Computed values

- α-cristobalite SiO2(101) with 4.9 single silanols per nm², reaction O-SiH2(NEt2)* + N2H4 → O-SiH2(NHNH2)* + HNEt2 (co-reactant's ligand exchange; following O-H* + SiH2(NEt2)2 → O-SiH2(NEt2)* + HNEt2; the grafted Si is bonded to one O of the surface), 1.63 nm² cell: transition-state theory on RPBE//r2SCAN+rVV10 (remark: r2SCAN+rVV10 missed its lab check on barriers; a higher saddle may lie on the way) log10(r/s⁻¹) per free site from the gas at 1 Torr and 100 °C -11.0, log10(r/s⁻¹) per free site from the gas at 1 Torr and 200 °C -8.8, log10(r/s⁻¹) per free site from the gas at 1 Torr and 300 °C -7.3, log10(r/s⁻¹) per free site from the gas at 1 Torr and 400 °C -6.2, log10 k for the surface reaction of the adsorbed reactant (k in s⁻¹, 100 °C) -3.0, log10 k for the surface reaction of the adsorbed reactant (k in s⁻¹, 200 °C) 0.0
- clean germanium (001) surface with a 2×1 reconstruction, reaction GeH3SiH3(g) → GeH3* + SiH3* (dissociative adsorption; the two halves go to facing atoms of two dimer rows) at whichever two nearby dimer atoms give the lowest path (bare Ge and bare Ge), 2.56 nm² supercell: transition-state theory on r2SCAN+rVV10 (remark: this method missed its lab check on barriers) log10(rate/s⁻¹) per free site from the gas at 1 Torr, 300 °C 1.1, log10(rate/s⁻¹) per free site from the gas at 1 Torr, 400 °C 1.1, log10(rate/s⁻¹) per free site from the gas at 1 Torr, 500 °C 1.2, log10 k (s⁻¹) for barrier crossing from the adsorbed state, 300 °C 7.4, log10 k (s⁻¹) for barrier crossing from the adsorbed state, 400 °C 8.1, log10 k (s⁻¹) for barrier crossing from the adsorbed state, 500 °C 8.6
- Si0.5Ge0.5(100), with OH on each dimer's Si and H on its Ge, on alternate sides of the row, reaction O-H* + AlMe3 → O-AlMe2* + CH4 (first ligand exchange), 1.22 nm² cell: transition-state theory on rev-vdW-DF2//r2SCAN+rVV10 (remark: r2SCAN+rVV10 missed its lab check on barriers; one random arrangement of the alloy) log10(rate/s⁻¹) per free site from the gas at 1 Torr, 400 °C 4.2, log10 k (s⁻¹) for barrier crossing from the adsorbed state, 100 °C 7.2, log10 k (s⁻¹) for barrier crossing from the adsorbed state, 200 °C 8.5, log10 k (s⁻¹) for barrier crossing from the adsorbed state, 300 °C 9.3, log10 k (s⁻¹) for barrier crossing from the adsorbed state, 400 °C 9.9
- F-saturated 4H-SiC(0001̄), where each top C atom holds one F, etch step F(g) → F (on its neighbour Si), with the surface's C-Si parted (the first reaction of F• near the C-Si back bond of (*Si)3CF), 0.98 nm² supercell: transition-state theory on RPBE//r2SCAN+rVV10 (remark: r2SCAN+rVV10 missed its lab check on barriers; another bond may react more easily; on the hexagonally stacked one of this polytype's two terraces; semilocal DFT tends to lower or remove radicals' barriers) log10(rate/s⁻¹) per free site, from the gas at 1 Torr and 25 °C 2.4, log10(rate/s⁻¹) per free site, from the gas at 1 Torr and 250 °C 3.2, log10(rate/s⁻¹) per free site, from the gas at 1 Torr and 600 °C 3.7, log10 k (k in s⁻¹) at 25 °C, starting from the adsorbed state 8.4